Simulation summary

Formula & Symmetry & System & Theory & Remark & Formation energy [eV] \\
\hline
IrIn5 & Pmma & neutral V_In (site 1 of 4), In-rich environment, 24 atoms per supercell & r²SCAN+SOC & doubtful: it includes the strain energy of another functional's geometry & 1.24 \\
Mg4ZrNb3N8 & R-3m & neutral N_i, 32-atom cell, chemical potentials of the pure elements & DFT (PBEsol) & - & 3.10 \\
Cd8S5SeTe2 & Pmm2 & neutral Se_Te, 32-atom cell, chemical potentials of the pure elements & MS-B86bl & doubtful: it includes the strain energy of another functional's geometry & -0.43 \\
TiNi3Si4 & Pm & neutral Ti_i, 32-atom cell, chemical potentials of the pure elements & hybrid DFT (HSE06) & doubtful: it includes the strain energy of another functional's geometry & -0.73 \\
MgIn2Po4 & I-4 & neutral Po_Mg, 35-atom cell, chemical potentials of the pure elements & WC & doubtful: it includes the strain energy of another functional's geometry & 2.63 \\
SrLa2AlO & P4/mmm & neutral O vacancy, 30-atom cell, from the pure elements & WC & doubtful: it includes the strain energy of another functional's geometry & 7.41 \\
LaSe2 & C2/m & neutral V_La, Se-rich environment, 24 atoms per supercell & DFT (r2SCAN) & - & 2.84 \\
Al2NP & Pmn2_1 & neutral V_N, 32-atom cell, chemical potentials of the pure elements & SevenNet-l3i5 (machine-learned potential) & - & 3.67 \\
TiTa2NbCo8 & Pmm2 & neutral Ti-on-Ta antisite (next to 12 Co, 2 Ta and 2 Ti), 24-atom cell, from the pure elements & r²SCAN+rVV10 & doubtful: it includes the strain energy of another functional's geometry & -0.36 \\
Ni3AgAl4 & P4/mmm & neutral V_Ni (site 2 of 2), 32-atom cell, chemical potentials of the pure elements & r²SCAN+rVV10 & - & 1.22 \\
Ni4AuS8 & F-43m & neutral Ni_S (4-fold site), 26-atom cell, chemical potentials of the pure elements & r²SCAN+rVV10 & - & 1.82 \\
TiWB2 & Amm2 & neutral W_Ti, 28-atom cell, chemical potentials of the pure elements & MS-B86bl & doubtful: it includes the strain energy of another functional's geometry & 1.40 \\
Ba6AgN & R-3 & neutral N vacancy, 32-atom cell, from the pure elements & SevenNet-l3i5 (machine-learned potential) & - & 1.52 \\
PtPd & P-6m2 & neutral V_Pd, Pt-rich environment, 36 atoms per supercell & DFT (PBEsol) & - & 0.99 \\
Ti3Nb2Al2C3 & R-3m & neutral Ti_Nb, 40-atom cell, chemical potentials of the pure elements & MACE-MPA-0 (machine-learned potential) & - & -0.25 \\
Ag7Cu & P4/mmm & neutral Cu vacancy, 32-atom cell, Cu-rich & DFT (r2SCAN) & - & 0.39 \\